Computed values

When wurtzite AlN with Lu on 33.3% of the cation sites ((0001) film at -2% biaxial strain, one quasi-random Al32Lu16N48 cell) is calculated with PBEsol (remark: the same calculation in r2SCAN+rVV10 missed its lab check), the k_t² is 9.3 %.
When wurtzite Zn0.67Mg0.33O with Be on 16.7% of the cation sites (stress-free, one quasi-random Zn24Mg16Be8O48 cell) is calculated with LDA (remark: not checked against measurements), the k_t² is 11.3 %.
When wurtzite AlN with Mg on 12.5% of the cation sites and Sn on 12.5% of the cation sites (stress-free, one quasi-random Al36Mg6Sn6N48 cell) is calculated with LDA (remark: the same calculation in r2SCAN+rVV10 missed its lab check), the k_t² is 9.5 %.
We ran r²SCAN on wz-Al0.75Sc0.25N with a cation-site Ga concentration of 25% (unstressed, disorder represented by a single Al24Sc12Ga12N48 quasirandom cell) (remark: the same calculation in r2SCAN+rVV10 missed its lab check) and found that its k_t² is 10.7 %.
When Ca/Sn co-substituted wurtzite GaN with cation-site fractions of 25% Ca and 25% Sn (unstressed, disorder represented by a single Ga24Ca12Sn12N48 quasirandom cell) is calculated with r2SCAN+rVV10 (remark: not checked against measurements; the gap is narrow, which makes responses unsure), the k_t² is 6.1 %.
When wurtzite Zn0.67Mg0.33O with uncompensated vacancies on 2.08% of the O sites (stress-free, one quasi-random Zn32Mg16O47 cell) is calculated with r²SCAN (remark: not checked against measurements), the k_t² is 10.9 %.
When wurtzite AlN with Ca on 4.17% of the cation sites and O on 4.17% of the anion sites (stress-free, one quasi-random Al46Ca2N46O2 cell) is calculated with PBEsol (remark: the same calculation in r2SCAN+rVV10 missed its lab check), the k_t² is 8.9 %.
When wurtzite Zn0.67Mg0.33O in which Na replaces 4.17% of the cations and 2.08% of the O sites are left vacant for charge compensation (unstressed, disorder represented by a single Zn30Mg16Na2O47 quasirandom cell) is calculated with HSE06 (remark: not checked against measurements), the k_t² is 13.3 %.
When wz-GaN with a cation-site Y concentration of 41.7% (unstressed, disorder represented by a single Ga28Y20N48 quasirandom cell) is calculated with PBEsol (remark: not checked against measurements), the k_t² is 14.7 %.
When Mg/W co-substituted wurtzite GaN with cation-site fractions of 25% Mg and 8.33% W (unstressed, disorder represented by a single Ga32Mg12W4N48 quasirandom cell) is calculated with r2SCAN+rVV10 (remark: not checked against measurements), the k_t² is 3.4 %.
We ran r2SCAN+rVV10 on wurtzite Al0.75Sc0.25N with 4.17% Hf on the cation sublattice and 4.17% C on the anion sublattice (unstressed, disorder represented by a single Al34Sc12Hf2C2N46 quasirandom cell) (remark: this method missed its lab check) and found that its k_t² is 18.9 %.
We ran r²SCAN on Zn/Ti co-substituted wurtzite AlN with cation-site fractions of 16.7% Zn and 16.7% Ti (unstressed, disorder represented by a single Al32Zn8Ti8N48 quasirandom cell) (remark: the same calculation in r2SCAN+rVV10 missed its lab check) and found that its k_t² is 6.7 %.
When wz-AlN with a cation-site Y concentration of 16.7% ((0001) film, εxx = εyy = -1%, single SQS cell (Al40Y8N48)) is calculated with r2SCAN+rVV10 (remark: this method missed its lab check), the k_t² is 7.7 %.
When wz-Al0.67Sc0.33N with a cation-site Y concentration of 8.33% ((0001) film, εxx = εyy = +2%, single SQS cell (Al28Sc16Y4N48)) is calculated with LDA (remark: the same calculation in r2SCAN+rVV10 missed its lab check), the k_t² is 41.6 %.
When wurtzite AlN with O on 6.25% of the anion sites and compensating vacancies on 2.08% of the cation sites ((0001) film at +2% biaxial strain, Al47N45O3 cell) is calculated with r²SCAN (remark: the same calculation in r2SCAN+rVV10 missed its lab check), the k_t² is 11.2 %.
When Ca/Zr co-substituted wurtzite AlN with cation-site fractions of 8.33% Ca and 8.33% Zr ((0001) film, εxx = εyy = -3%, single SQS cell (Al40Ca4Zr4N48)) is calculated with PBEsol (remark: the same calculation in r2SCAN+rVV10 missed its lab check), the k_t² is 3.6 %.
When wz-Ga0.75Sc0.25N with a cation-site Gd concentration of 12.5% (unstressed, disorder represented by a single Ga30Sc12Gd6N48 quasirandom cell) is calculated with r²SCAN (remark: not checked against measurements), the k_t² is 12.7 %.
When wurtzite GaN in which Be replaces 18.8% of the cations and 6.25% of the N sites are left vacant for charge compensation (unstressed, disorder represented by a single Ga39Be9N45 quasirandom cell) is calculated with LDA (remark: not checked against measurements), the k_t² is 1.8 %.
We ran HSE06 on Mg/V co-substituted wurtzite AlN with cation-site fractions of 4.17% Mg and 2.08% V (unstressed, disorder represented by a single Al45Mg2VN48 quasirandom cell) (remark: the same calculation in r2SCAN+rVV10 missed its lab check) and found that its k_t² is 7.3 %.
We ran HSE06 on wz-GaN with a cation-site Dy concentration of 4.17% (unstressed, disorder represented by a single Ga46Dy2N48 quasirandom cell) (remark: not checked against measurements) and found that its k_t² is 2.1 %.
We ran LDA on wurtzite GaN with Y on 33.3% of the cation sites ((0001) film at -1% biaxial strain, one quasi-random Ga32Y16N48 cell) (remark: not checked against measurements) and found that its k_t² is 9.1 %.
We ran r2SCAN+rVV10 on wz-Ga0.75Sc0.25N with a cation-site Y concentration of 16.7% (unstressed, disorder represented by a single Ga28Sc12Y8N48 quasirandom cell) (remark: not checked against measurements) and found that its k_t² is 17.0 %.
We ran r²SCAN on wz-AlN with a cation-site Lu concentration of 8.33% ((0001) film, εxx = εyy = 0%, single SQS cell (Al44Lu4N48)) (remark: the same calculation in r2SCAN+rVV10 missed its lab check) and found that its k_t² is 8.6 %.
When wurtzite AlN with Li on 4.17% of the cation sites and Si on 8.33% of the cation sites (stress-free, one quasi-random Al42Si4Li2N48 cell) is calculated with LDA (remark: the same calculation in r2SCAN+rVV10 missed its lab check), the k_t² is 7.9 %.